DFT results

Calculations on cubic NaSn3 in Pm-3m (+1.2% [001] uniaxial strain) with GGA-PBEsol yield a wavenumber of the lowest-lying optical phonon at the Brillouin zone centre (negative if imaginary) of 43.46 1/cm. Calculations on delta′-Ti2N (pressure: 7.5 GPa) with LAK yield a DOS near E_F (about ±0.2 eV) of 0.403 states/eV per atom. Calculations on LiGaGe in P63mc with rSCAN (remark: doubtful) yield a DOS near E_F (about ±0.2 eV) of 0.027 states/eV per atom. Calculations on tetragonal ordered Mg0.5Zn0.5O in P4mm (-0.75% [001] uniaxial strain) with HSE06@PBE yield a calculated bandgap of 3.85 eV. When Mg0.5Zn0.5O (alloy) is measured, the band gap is 4.5 eV (film, metastable solid solution). With PET-MAD-S 1.6 (machine-learned potential), we obtain for trigonal NbMoN2 in P3m1 a second-order elastic constant C44 of 28.73 GPa. With revPBE, we obtain for an ultrathin sheet of ordered Hf0.5Zr0.5Si0.5Ge0.5Te4 a calculated bandgap of 0.76 eV. With GGA-PBE, we obtain for Sc3InN4 in C2/m a cell volume per atom of 11.9 Å^3/atom. Calculations on TaNbO5 in Pm with HSE06@PBE yield a calculated E_g (direct) of 4.219 eV. With GGA-PBE, we obtain for monoclinic NbVW2 in P2/m a cell volume per atom of 15.9 Å^3/atom. Calculations on hexagonal TbSnAs in P-6m2 with MACE-MPA-0 (machine-learned potential) yield a wavenumber of the lowest-lying optical phonon at the Brillouin zone centre (negative if imaginary) of 14.63 1/cm. Calculations on Rh2O3(II)-type Ga2O3 (+2.4% biaxial strain parallel to (001)) with DFT-LDA yield a calculated bandgap of 1.98 eV. In experiments on unstrained Ga2O3 (C2/m), the band gap is 4.9 eV (bulk). Calculations on triclinic AgSnF6 in P-1 with GGA-PBEsol yield a DOS near E_F (about ±0.2 eV) of 0.612 states/eV per atom.